ordered MgSe<sub>0.5</sub>S<sub>0.5</sub> [Fd-3m, cubic], temperature: 300 by Boltzmann equation in PET-MAD, on a structure that the potential relaxed and DFT didn't → average κ<sub>L</sub> at 300 K (MLIP, BTE) 5.58 W/m·K, lattice thermal conductivity along the most conductive direction at 300 K from the Boltzmann transport equation with a machine-learned potential 5.58 W/m·K, smallest principal value of the MLIP-based BTE lattice thermal conductivity tensor at 300 K 5.58 W/m·K, lattice thermal conductivity anisotropy ratio κ<sub>max</sub>/κ<sub>min</sub> at 300 K (BTE, machine-learned potential) 1.00, MLIP-BTE average κ<sub>lat</sub> at 300 K with no isotope scattering 5.66 W/m·K, mean ratio of phonon linewidth to phonon frequency at 300 K from the Boltzmann equation with MLIP force constants 2.37 %
Be2SnAs6 [C2/m], temperature: 300 by Boltzmann equation in PET-MAD, on a structure that the potential relaxed and DFT didn't → average κ<sub>L</sub> at 300 K (MLIP, BTE) 17.57 W/m·K, lattice thermal conductivity along the most conductive direction at 300 K from the Boltzmann transport equation with a machine-learned potential 34.27 W/m·K, smallest principal value of the MLIP-based BTE lattice thermal conductivity tensor at 300 K 4.71 W/m·K, lattice thermal conductivity anisotropy ratio κ<sub>max</sub>/κ<sub>min</sub> at 300 K (BTE, machine-learned potential) 7.28, MLIP-BTE average κ<sub>lat</sub> at 300 K with no isotope scattering 18.01 W/m·K, mean ratio of phonon linewidth to phonon frequency at 300 K from the Boltzmann equation with MLIP force constants 0.39 %
Y2Sc2Te3Se2S2 [P-1], temperature: 300 by Boltzmann equation in PET-MAD, on a structure that the potential relaxed and DFT didn't → average κ<sub>L</sub> at 300 K (MLIP, BTE) 2.27 W/m·K, lattice thermal conductivity along the most conductive direction at 300 K from the Boltzmann transport equation with a machine-learned potential 3.05 W/m·K, smallest principal value of the MLIP-based BTE lattice thermal conductivity tensor at 300 K 1.14 W/m·K, lattice thermal conductivity anisotropy ratio κ<sub>max</sub>/κ<sub>min</sub> at 300 K (BTE, machine-learned potential) 2.66, MLIP-BTE average κ<sub>lat</sub> at 300 K with no isotope scattering 2.30 W/m·K, mean ratio of phonon linewidth to phonon frequency at 300 K from the Boltzmann equation with MLIP force constants 2.13 %
molybdenum disilicide [P6<sub>2</sub>22, hexagonal], temperature: 300 by Boltzmann equation in PET-MAD, on a structure that the potential relaxed and DFT didn't → average κ<sub>L</sub> at 300 K (MLIP, BTE) 16.23 W/m·K, lattice thermal conductivity along the most conductive direction at 300 K from the Boltzmann transport equation with a machine-learned potential 17.29 W/m·K, smallest principal value of the MLIP-based BTE lattice thermal conductivity tensor at 300 K 14.12 W/m·K, lattice thermal conductivity anisotropy ratio κ<sub>max</sub>/κ<sub>min</sub> at 300 K (BTE, machine-learned potential) 1.22, MLIP-BTE average κ<sub>lat</sub> at 300 K with no isotope scattering 17.99 W/m·K, mean ratio of phonon linewidth to phonon frequency at 300 K from the Boltzmann equation with MLIP force constants 0.41 %; vs measured: MoSi2 (tetragonal, I4/mmm): thermal conductivity 50 W/(m K)
Ac<sub>2</sub>Cu<sub>2</sub>O<sub>5</sub> [Pbam, orthorhombic], temperature: 300 by Boltzmann equation in PET-OMat, on a structure that the potential relaxed and DFT didn't → average κ<sub>L</sub> at 300 K (MLIP, BTE) 2.10 W/m·K, lattice thermal conductivity along the most conductive direction at 300 K from the Boltzmann transport equation with a machine-learned potential 3.00 W/m·K, smallest principal value of the MLIP-based BTE lattice thermal conductivity tensor at 300 K 1.48 W/m·K, lattice thermal conductivity anisotropy ratio κ<sub>max</sub>/κ<sub>min</sub> at 300 K (BTE, machine-learned potential) 2.03, MLIP-BTE average κ<sub>lat</sub> at 300 K with no isotope scattering 2.10 W/m·K, mean ratio of phonon linewidth to phonon frequency at 300 K from the Boltzmann equation with MLIP force constants 5.06 %
MnGeB2O6 [P312], temperature: 300 by Boltzmann equation in PET-MAD, on a structure that the potential relaxed and DFT didn't → average κ<sub>L</sub> at 300 K (MLIP, BTE) 16.79 W/m·K, lattice thermal conductivity along the most conductive direction at 300 K from the Boltzmann transport equation with a machine-learned potential 17.87 W/m·K, smallest principal value of the MLIP-based BTE lattice thermal conductivity tensor at 300 K 14.61 W/m·K, lattice thermal conductivity anisotropy ratio κ<sub>max</sub>/κ<sub>min</sub> at 300 K (BTE, machine-learned potential) 1.22, MLIP-BTE average κ<sub>lat</sub> at 300 K with no isotope scattering 17.14 W/m·K, mean ratio of phonon linewidth to phonon frequency at 300 K from the Boltzmann equation with MLIP force constants 1.03 %
boron phosphate [I-4, tetragonal], temperature: 300, grain: 20 by Boltzmann equation in PET-MAD, on a structure that the potential relaxed and DFT didn't → average κ<sub>L</sub> at 300 K (MLIP, BTE) 43.58 W/m·K, lattice thermal conductivity along the most conductive direction at 300 K from the Boltzmann transport equation with a machine-learned potential 45.86 W/m·K, smallest principal value of the MLIP-based BTE lattice thermal conductivity tensor at 300 K 39.01 W/m·K, lattice thermal conductivity anisotropy ratio κ<sub>max</sub>/κ<sub>min</sub> at 300 K (BTE, machine-learned potential) 1.18, MLIP-BTE average κ<sub>lat</sub> at 300 K with no isotope scattering 43.78 W/m·K, mean ratio of phonon linewidth to phonon frequency at 300 K from the Boltzmann equation with MLIP force constants 0.73 %
MgZnS2 [P-4m2], temperature: 300 by Boltzmann equation in PET-MAD, on a structure that the potential relaxed and DFT didn't → average κ<sub>L</sub> at 300 K (MLIP, BTE) 21.05 W/m·K, lattice thermal conductivity along the most conductive direction at 300 K from the Boltzmann transport equation with a machine-learned potential 23.16 W/m·K, smallest principal value of the MLIP-based BTE lattice thermal conductivity tensor at 300 K 16.81 W/m·K, lattice thermal conductivity anisotropy ratio κ<sub>max</sub>/κ<sub>min</sub> at 300 K (BTE, machine-learned potential) 1.38, MLIP-BTE average κ<sub>lat</sub> at 300 K with no isotope scattering 22.29 W/m·K, mean ratio of phonon linewidth to phonon frequency at 300 K from the Boltzmann equation with MLIP force constants 0.82 %
Mg2Pt3O8 [R-3m], temperature: 300 by Boltzmann equation in PET-MAD, on a structure that the potential relaxed and DFT didn't → average κ<sub>L</sub> at 300 K (MLIP, BTE) 22.44 W/m·K, lattice thermal conductivity along the most conductive direction at 300 K from the Boltzmann transport equation with a machine-learned potential 29.61 W/m·K, smallest principal value of the MLIP-based BTE lattice thermal conductivity tensor at 300 K 8.11 W/m·K, lattice thermal conductivity anisotropy ratio κ<sub>max</sub>/κ<sub>min</sub> at 300 K (BTE, machine-learned potential) 3.65, MLIP-BTE average κ<sub>lat</sub> at 300 K with no isotope scattering 22.61 W/m·K, mean ratio of phonon linewidth to phonon frequency at 300 K from the Boltzmann equation with MLIP force constants 0.91 %
copper indium telluride [P-4m2, tetragonal], temperature: 300 by Boltzmann equation in PET-MAD, on a structure that the potential relaxed and DFT didn't → average κ<sub>L</sub> at 300 K (MLIP, BTE) 9.71 W/m·K, lattice thermal conductivity along the most conductive direction at 300 K from the Boltzmann transport equation with a machine-learned potential 10.32 W/m·K, smallest principal value of the MLIP-based BTE lattice thermal conductivity tensor at 300 K 8.49 W/m·K, lattice thermal conductivity anisotropy ratio κ<sub>max</sub>/κ<sub>min</sub> at 300 K (BTE, machine-learned potential) 1.21, MLIP-BTE average κ<sub>lat</sub> at 300 K with no isotope scattering 9.85 W/m·K, mean ratio of phonon linewidth to phonon frequency at 300 K from the Boltzmann equation with MLIP force constants 1.40 %; vs measured: CuInTe2 (chalcopyrite, I-42d): thermal conductivity 4.9 W/(m K) (300 K)
Ni3B2O6 [Pnnm], temperature: 300 by Boltzmann equation in PET-OMat, on a structure that the potential relaxed and DFT didn't → average κ<sub>L</sub> at 300 K (MLIP, BTE) 9.36 W/m·K, lattice thermal conductivity along the most conductive direction at 300 K from the Boltzmann transport equation with a machine-learned potential 9.98 W/m·K, smallest principal value of the MLIP-based BTE lattice thermal conductivity tensor at 300 K 8.96 W/m·K, lattice thermal conductivity anisotropy ratio κ<sub>max</sub>/κ<sub>min</sub> at 300 K (BTE, machine-learned potential) 1.11, MLIP-BTE average κ<sub>lat</sub> at 300 K with no isotope scattering 9.59 W/m·K, mean ratio of phonon linewidth to phonon frequency at 300 K from the Boltzmann equation with MLIP force constants 1.46 %
Ni<sub>4</sub>CaO<sub>8</sub> [R-3m, rhombohedral], temperature: 300 by Boltzmann equation in PET-OMat, on a structure that the potential relaxed and DFT didn't → average κ<sub>L</sub> at 300 K (MLIP, BTE) 9.50 W/m·K, lattice thermal conductivity along the most conductive direction at 300 K from the Boltzmann transport equation with a machine-learned potential 11.88 W/m·K, smallest principal value of the MLIP-based BTE lattice thermal conductivity tensor at 300 K 4.72 W/m·K, lattice thermal conductivity anisotropy ratio κ<sub>max</sub>/κ<sub>min</sub> at 300 K (BTE, machine-learned potential) 2.52, MLIP-BTE average κ<sub>lat</sub> at 300 K with no isotope scattering 9.69 W/m·K, mean ratio of phonon linewidth to phonon frequency at 300 K from the Boltzmann equation with MLIP force constants 1.24 %